Computed values

[transition-state theory on rev-vdW-DF2//r2SCAN+rVV10] a-SiO2 (4.1 OH/nm²), reaction O-H* + SiCl4 → O-SiCl3* + HCl, surface cell area 1.45 nm², p = 10 Pa (remark: this method missed its lab check on sticking probabilities; one patch of a glass that a learned potential made; the adsorbed and transition states count from slightly different forms of the surface; the slab has a lower form): Arrhenius activation energy of the reaction from the adsorbed state at 250 °C = 1.07 eV, lg(k/s⁻¹) for the reaction starting from the adsorbed state, 250 °C = 0.9